Simulation summary

tetragonal Mg₅Be₇As₈ in P-42m was studied in r²SCAN+rVV10, where its average volume per atom equals 19 Å³ per atom.

Within r2SCAN meta-GGA, Sc5MgSi in Pbcm is found to have an average volume per atom of 23 Å³ per atom.

Within r2SCAN meta-GGA, cubic ScVWO₇ in P2₁3 is found to have a D_calc of 3.58 g cm⁻³, an energy relative to competing phases of 33 meV/atom and a cohesive energy of 6.43 eV/atom.

The (103) face of tetragonal YMn₂AlGe in I4mm was studied in r2SCAN meta-GGA, where its surface formation energy equals 1.2 J m⁻².

Within r2SCAN meta-GGA, monoclinic Lu₂Zn₂O₅ in Pc is found to have a magnetic moment per atom of 0.0 μ_B/atom.

tetragonal Hf₂TiN₄ in P4₁22 was studied in r2SCAN meta-GGA, where its formation energy equals -1.7 eV/atom.

Within r2SCAN meta-GGA, SnGe5Si in I-4 is found to have a D_calc of 5.06 g cm⁻³, an energy relative to competing phases of 30 meV/atom and a cohesive energy of 3.87 eV/atom.

hexagonal Li₂O in P-6 was studied in HSE06 hybrid DFT, where its computed smallest valence-to-conduction band separation at the same k-point equals 7.01 eV.